Computed values

Calculations on Mn3Ni2PtSb3 (P3m1) with DFT (r2SCAN) yield a maximum atomic magnetic moment μ_max of 3.97 Bohr magnetons, a magnetisation μ_0M of 0.89 T, an abs(P(E_F)) of 50 % and a magnetic energy difference ΔE = E_other − E_FM (lowest-energy other order) of 100 meV per magnetic atom.